| formula | space group | case | functional | remark | result |
|---|---|---|---|---|---|
| amorphous Al2O3 surface with an OH density of 7.2 nm⁻² | - | reaction O-H* + MoO2Cl2 → O-MoO2Cl* + HCl at a full inhibitor layer of dichlorodimethylsilane (bound by SiMe2Cl2 + H* → SiC2H6Cl* + HCl; 3.6 per nm²), less one molecule per cell,, 1.11 nm² supercell | HSE06-D3(BJ)//r2SCAN+rVV10 | not checked against measurements; one patch of a glass that a learned potential made; the slab has a lower form | ETS relative to the separated reactants 0.54 eV; energy barrier with respect to the adsorbed state 1.37 eV; reaction energy before product desorption, relative to the separated reactants 0.23 eV; ΔEr for non-interacting reactants going to non-interacting products -0.11 eV |
| slab model of the orthorhombic Pca21 Hf0.5Zr0.5O2 (001) surface (free-standing, 6 cation layers) | - | polar axis c, Hf and Zr in alternate planes, 1×2 cell, with 2 × (OH⁻ added on the positive face and H⁺ added on the negative face), doped with 1 Ge for Hf per 53 Å² cell, dopants in the outermost cation layer at the polarization's negative face | r2SCAN+rVV10 | not checked against measurements; includes a lasting rearrangement of the host; sensitive to the arrangement of H | doping-induced change in the vacuum level difference (positive polar surface minus negative polar surface) -1.29 eV |
| HfCl4 on aminated m-HfO2(001) with 3.8 nm⁻² of bridging NH2 and 3.8 nm⁻² of bridging OH | - | molecularly adsorbed at 0.95 per nm² | rev-vdW-DF2//r2SCAN+rVV10 | not checked against measurements; the surface is metastable, as it has a lower form | adsorption energy E_ads (negative = exothermic) -1.94 eV |
| RhSi | Pnma | free-standing (010) nanofilm (thickness 0.31 nm), 2-monolayer film, J ∥ [100], 300 K | DFT (r2SCAN) | not checked against measurements; very sensitive to the Fermi level | G_ball/W (ΔEF = -0.2 eV) 2.57 G₀/nm; G_ball/W (ΔEF = -0.1 eV) 2.45 G₀/nm; G_ball/W (ΔEF = +0.1 eV) 1.47 G₀/nm; G_ball/W (ΔEF = +0.2 eV) 2.16 G₀/nm |
| amorphous In-Zn oxide (In:Zn = 1:5) | - | Zn atom (neighbours O at 1.86, 1.90 and 1.95 Å; nearest metal Zn at 2.68 Å; 2.42 Å from the defect) at an O vacancy (charge +1; the missing O was bonded to 1 In and 3 Zn; nearest metals Zn at 2.0 Å, In at 2.0 Å, Zn at 2.3 Å, Zn at 2.4 Å and Zn at 3.6 Å) | LAK on r2SCAN geometries | not checked against measurements; a learned potential made the glass; the isotropic part lacks core polarization; this form is never the stable one in HSE06 | A_iso(⁶⁷Zn) 1.4 MHz; smallest-magnitude principal value of the ⁶⁷Zn hyperfine tensor -0.3 MHz; principal value of A(⁶⁷Zn) with the second-largest magnitude -2.5 MHz; ⁶⁷Zn hyperfine tensor eigenvalue of greatest magnitude 6.9 MHz |
| decomposition of surface-bound MoO2Br2 to surface-bound MoO2Br and Br on Mo(110) with 10.7 coadsorbed O atoms per nm² | - | surface cell area 1.12 nm² | rev-vdW-DF2 | this method missed its lab check on clean surfaces' barriers; the layer rearranges into a higher form than its reference, and a lower one may exist; the layer has a lower arrangement that the search missed; the barrier may be too high, as the path starts above the reactants' lowest state | reverse activation barrier from the separately adsorbed products 1.26 eV |
| Mo-site Rh in free-standing 2H-MoS2 single layer | - | - | dielectric-dependent range-separated hybrid r2SCAN | such values missed their lab check | ε(2+/+) − Ev 0.15 eV; Ec − ε(2+/+) 2.61 eV; vacuum-aligned ε(+2/+1) -6.51 eV; ε(+/0) − Ev 1.07 eV; Ec − ε(+/0) 1.68 eV; vacuum-aligned ε(+1/0) -5.59 eV |
| O_i in a-In-Ga-O (In:Ga = 1:1) | - | at a site where it rests at charge 0 as a peroxide ion, with O bonded to Ga at 1.96 Å, Ga at 2.01 Å, and O bonded to Ga at 1.89 Å | HISS | a learned potential made the glass; not checked against measurements, and a related check on crystals missed; one site in one model | Ec − ε(0/2-) 1.32 eV; ε(0/2-) − Ev 2.22 eV |